| compound | symmetry | system | theory | remark | result | measured |
|---|---|---|---|---|---|---|
| SiGe | P63mc | - | r2SCANh | - | theoretical E_g 1.16 eV | Si0.5Ge0.5 (alloy, amorphous): optical gap = 1.45 eV (film, hydrogenated a-Si,Ge:H, about 50 at.% Ge, glow discharge, Tauc plot) |
| V₃W₅ | Im3̄m | -1.2% uniaxial strain along [111] | r2SCAN | - | unit-cell edge length a 6.190 angstrom; density 15.01 g/cm³; mean NN distance 2.652 angstrom; shortest V–X distance (X in the first shell) 2.652 angstrom; longest V–X distance (X = first-shell neighbor) 2.690 angstrom; mean transverse normal strain 0.398 % | - |
| C₂N₂Se | Pbca | on the lattice of C2N2S | N12 | doubtful: the result may have an error that comes from the set-up or the analysis | electron effective mass 1.52 m₀ | - |
| Sc₄GeTe₃ | Cmmm | Cmmm order | MACE-MPA-0 (machine-learned potential) | - | mean atomic volume 24.7 Å^3/atom | - |
| C₅H₄N₂O₃Se₂ | P1̄ | on the lattice of C5H4N2O3S2 | r2SCAN+D3(BJ) | - | orientationally averaged effective hole mass (harmonic average) 2.031 m₀ | - |
| ZnIn₄P₄Se | R3m | +2.4% biaxial strain in the (0001) plane, other dimensions held | LDA | doubtful: the gap is so narrow that the bands may be inverted | orientationally averaged effective hole mass (harmonic average) 0.087 m₀ | - |
| LiCuPb₂Cl₆ | R3 | - | r2SCAN | - | median optical excitation energy 7.051 eV | - |
| MgLa₃O | Pm3̄m | -2% uniaxial strain along [001] | MACE-MPA-0 (machine-learned potential) | - | mean atomic volume 26.3 Å^3/atom | - |
| ZnNi₅ | R32 | - | HSE06 | - | theoretical E_g 0.00 eV | - |
| ordered Sc₀.₂In₀.₄Ga₀.₄N | Immm | - | HSE06 | - | theoretical min. direct gap 2.102 eV | - |
| Fe₂Co₂Pt₅Au₃ | Cm | - | EAM (force field) | - | K_0 233 GPa | - |
| Rb₂N₂F | C2/m | on the lattice of K2N2F | r2SCAN | - | mean NN distance 2.074 angstrom; average distance from the Rb site to its 8 nearest neighbors 2.819 angstrom | - |
| ScZr₄In | Cmmm | - | vdW-DF3-opt2 | - | formation enthalpy -0.18 eV per atom | - |
| Sr3Sc3Ge2NbO14 | P321 | - | HSE06 | - | density 4.337 g/cm³; mean NN distance 1.951 angstrom; unit-cell edge length a 8.483 angstrom; c-axis lattice parameter 5.284 angstrom; average distance from the Sc site to its 4 nearest neighbors 2.017 angstrom | - |
| La₂GaO₂ | I4/mmm | - | PBEsol | - | mean atomic volume 21.6 Å^3/atom | - |
| W₂Ga₃ | P1̄ | - | r2SCAN-L | - | mean atomic volume 15.3 Å^3/atom | - |
| Hf₄MoSi₃ | I4/mcm | +0.8% biaxial strain in the (110) plane | PBEsol | - | mean atomic volume 17.2 Å^3/atom | - |
| AuSb | P2₁/m | - | PBEsol | - | density 12.10 g/cm³; mean NN distance 2.814 angstrom; unit-cell edge length a 4.162 angstrom; lattice parameter b 3.899 angstrom; c-axis lattice parameter 5.628 angstrom; β (conventional cell) 106.7 ° | - |
| PbF₄ | I4̄3m | at 2 GPa | LDA | doubtful | theoretical E_g 0.00 eV | - |
| Mg4HgPbSe4Te2 | Cm | - | HSE06 | - | theoretical E_g 1.70 eV | - |
| NbW₂MoS₈ | P3m1 | +2.4% uniaxial strain along [1-100] | r2SCAN+rVV10 | - | mean transverse normal strain -0.468 % | - |
| Cu2Sn2Te3 | P21/c | at 1 GPa | TM | - | near-Fermi-level density of states (DOS, window half-width ≈ 0.4 eV) 0.296 states/eV per atom | - |
| Co₂PtMn | Pmmm | - | LDA | not the ground state; doubtful: the cells may be in different spin or electronic states, so their differences needn't come from the stated change | maximum site-projected spin moment 0.653 μ_B; MCA energy (positive for easy-axis anisotropy) -0.171 meV per atom; MAE per unit volume (positive for easy-axis anisotropy) -2.466 MJ/m³; μ_orb of the most magnetic element 0.013 μ_B | - |
| MnIrBi₃ | Cmmm | - | PBEsol | - | total magnetic moment per atom 0.74 Bohr magnetons per atom | - |